Simulation summary

r²SCAN-D4//ωB97X-D3(BJ) run on product adduct in the gas-phase ligand-exchange reaction of Zn(CH3)2 with AlH3 to give ZnH(CH3) and AlH2(CH3), spin multiplicity 1 (remark: not checked against measurements) finished: enthalpy at 298 K relative to the separated reactants = -126.9 kJ/mol
PBE0-D3(BJ)//ωB97X-D3(BJ) run on gas-phase oxidative addition CoCp(CO) + CH3OH → CoH(CH3O)Cp(CO) (remark: the same calculation in ωB97M-V missed its lab check on activation energies) finished: activation enthalpy at 298 K (from separated reactants, singlet path) = 102.7 kJ/mol
HSE06 ΔSCF on r²SCAN geometries run on amorphous InGaZnO_x (In/Ga/Zn molar ratio 1/2/1), In atom (neighbours O at 2.09, 2.13, 2.14, 2.16, 2.20 and 2.24 Å; nearest metal In at 3.09 Å), melt-quench model no. 1, without defects (remark: not checked against measurements; a learned potential made the glass) finished: core-level In 3d binding-energy shift (relative to its element's mean in the defect-free film) = -0.58 eV
harmonic transition-state theory on r²SCAN+rVV10//rev-vdW-DF2 run on the reaction Ir(CO)2* → Ir(CO)* + CO* on Ir(211) (remark: the same calculation in rev-vdW-DF2 missed its lab check on barriers) finished: log10 of the forward rate constant in s⁻¹ (200 °C) = 12.3, log10 of the forward rate constant in s⁻¹ (300 °C) = 12.4, log10 of the forward rate constant in s⁻¹ (400 °C) = 12.5, log10 of the backward rate constant in s⁻¹ (300 °C, per site at unit coverages) = 8.5